Calculated properties

r2SCAN+rVV10 predicts that NaTlCr2Cl6 in R3 has an atomic volume of 22.9 Å3/atom.

r²SCAN gives Y5CAs3 in P63/mcm an atomic volume of 21.8 Å3/atom.

r²SCAN predicts that MgV2H7 in I4/mmm (no spin) has an atomic volume of 6.1 Å3/atom.

GGA-PBE gives CsPrSe2 in R-3m an atomic volume of 35.9 Å3/atom.